Calculated properties

We ran r2SCAN molecular dynamics on one impact of a neutral 35 eV Ar atom on initially bare Si(100), with buckled dimers (p(2×2)), after adding 10.2 Cl per nm² (incident along the normal, aimed at a point 0.1 Å from the highest Si atom, on a line that passes 1.85 Å from Cl 1.0 Å above the top and 0.10 Å from Si at the top, slab at 0 K) (remark: not checked against measurements; one trajectory, not a mean) and found that its number of the slab's bonds left broken (between the atoms that remain, after relaxing) is 0.00 and its number of new bonds in the slab (between the atoms that remain, after relaxing) is 1.